Simulation summary

Within GGA-PBEsol, Pd4Ni3 (R-3m) (+1% biaxial strain in the (0001) plane) is found to have a lattice constant a of 2.693 Å, a lattice constant c of 43.98 Å, a density of 10.86 g/cm³, a mean distance to the nearest neighbour of 2.526 Å, a shortest distance from Ni to its first shell of neighbours of 2.405 Å and a longest distance from Ni to its first shell of neighbours of 2.693 Å.
CoAgSi2 (Pmn21) (at 3 GPa) was studied in GGA-PBEsol, where its lattice constant a equals 3.126 Å, its lattice constant b equals 5.670 Å, its lattice constant c equals 6.072 Å, its density equals 6.881 g/cm³, its mean distance to the nearest neighbour equals 2.328 Å and its shortest distance from Ag to its first shell of neighbours equals 2.391 Å.